First-principles data

SrTl [Pm-3m] by DFT (r2SCAN) -> solar absorptance of a flat surface 29 %, Q<sub>LSP</sub> (−ε′/ε″) at 532 nm 0.31, reflectance R at λ = 532 nm 45 %, visible light transmission (VLT) at 10 nm film thickness 50 %, reflectivity difference ΔR between polarisations at λ = 532 nm 0 points, ω<sub>p</sub>,mid/ω<sub>p</sub>,max (principal values) 1
IrCaSb [No. 62] by DFT (r2SCAN) -> solar absorptance of a flat surface 46 %, Q<sub>LSP</sub> (−ε′/ε″) at 555 nm 0.13, reflectance R at λ = 555 nm 52 %, visible light transmission (VLT) at 10 nm film thickness 44 %, reflectivity difference ΔR between polarisations at λ = 555 nm 19 points
OsAg<sub>13</sub>O<sub>6</sub> [No. 226] by DFT (r2SCAN) -> solar absorptance of a flat surface 45 %, visible light transmission (VLT) at 200 nm film thickness 0.0 %, ω<sub>p</sub>,mid/ω<sub>p</sub>,max (principal values) 1, reflectance R at λ = 555 nm 56 %, Q<sub>LSP</sub> (−ε′/ε″) at 555 nm 0.57, reflectivity difference ΔR between polarisations at λ = 555 nm 0 points
YHBr [No. 166], wavelength: 633, thickness: 10 by DFT-PBE -> solar absorptance of a flat surface 71 %, luminous transmittance T<sub>lum</sub> at a film thickness of 10 nm 52 %, hyperbolic window width ΔE 0.22 eV
PbY<sub>2</sub>C [No. 194] by r2SCAN+rVV10 -> solar absorptance of a flat surface 50 %, Q<sub>LSP</sub> (−ε′/ε″) at 633 nm 0.09, reflectance R at λ = 633 nm 54 %, visible light transmission (VLT) at 10 nm film thickness 37 %, reflectivity difference ΔR between polarisations at λ = 633 nm 25 points
SrSb<sub>3</sub> [No. 221] by r2SCAN+rVV10 -> solar absorptance of a flat surface 19 %, Q<sub>LSP</sub> (−ε′/ε″) at 532 nm 1.59, reflectance R at λ = 532 nm 79 %, visible light transmission (VLT) at 10 nm film thickness 25 %, reflectivity difference ΔR between polarisations at λ = 532 nm 0 points
In<sub>2</sub>NiCa [No. 63] by DFT (r2SCAN) -> solar absorptance of a flat surface 41 %, Q<sub>LSP</sub> (−ε′/ε″) at 633 nm 0.00, reflectance R at λ = 633 nm 48 %, visible light transmission (VLT) at 10 nm film thickness 26 %, reflectivity difference ΔR between polarisations at λ = 633 nm 17 points, avg. imaginary dielectric constant from band-to-band transitions (800–2500 nm) 26.7
NiCaGe [No. 62] by DFT (r2SCAN) -> solar absorptance of a flat surface 46 %, Q<sub>LSP</sub> (−ε′/ε″) at 633 nm 0.08, reflectance R at λ = 633 nm 42 %, visible light transmission (VLT) at 10 nm film thickness 44 %, reflectivity difference ΔR between polarisations at λ = 633 nm 9 points, avg. imaginary dielectric constant from band-to-band transitions (800–2500 nm) 29.8